First-principles data

We ran r2SCAN+rVV10 on the etch step Br2(g) → Br (on 1 Ge) + Br (on 1 O) (Br2 breaking its Br-Br bond) on GeO2(110) (rutile, P4_2/mnm, clean surface) (lateral cell size: 1.07 nm²) (remark: may be too low, as electrons may enter the slab's coarsely sampled conduction band; sensitive to the slab's thickness; charges from the smooth valence density) and found that its transition-state Bader charge q of the reacting germanium atom is 2.34 e and its transition-state Bader charge q of the reacting oxygen atom is -1.03 e.